{"compound": "1T-tantalum(IV) telluride", "space_group": "P-3m1", "method": "DFT (LDA)", "formation energy [eV/atom]": -0.32}
{"compound": "MnFeIr2Co2In2", "space_group": "I222", "method": "vdW-DF2", "remark": "doubtful: it includes the strain energy of another functional's geometry", "formation energy [eV/atom]": 0.13}
{"compound": "Ta2GaC", "space_group": "R-3m", "method": "RPA@r2SCAN", "formation energy [eV/atom]": -0.50}
{"compound": "RuPdP", "space_group": "F-43m", "method": "r2SCAN+rVV10", "formation energy [eV/atom]": -0.52}
{"compound": "SnGeSi4", "space_group": "P-3m1", "method": "BLYP", "remark": "doubtful: it includes the strain energy of another functional's geometry", "formation energy [eV/atom]": 0.13}
{"compound": "InGeSb", "space_group": "Cm", "method": "TM", "remark": "doubtful: it includes the strain energy of another functional's geometry", "formation energy [eV/atom]": 0.07}
{"compound": "Bi2Ge2O7", "space_group": "Fd-3m", "method": "DFT-PBEsol", "formation energy [eV/atom]": -1.52}
{"compound": "Pt3NiGe4", "space_group": "Pm", "method": "DFT-HSE06", "formation energy [eV/atom]": -0.53}